First-principles data

| crystal | space group | case | functional | volume [Å³/atom] |
|---|---|---|---|---|
| tetragonal Nb-Sn compound Nb₂Sn | I4/mmm | - | MS0 | 18.8 |
| Pb3SnSeSTe2 | Pm | Pm order with 20% unlike pairs | r²SCAN | 31.1 |